First-principles data

Ta2TiSi4Ge2 in P1, triclinic
functional: r²SCAN+rVV10
remark: doubtful: it includes the strain energy of another functional's geometry
mixing energy relative to TiTa2Ge6 and TiTa2Si6 in the C222 structure: 17.98 meV/atom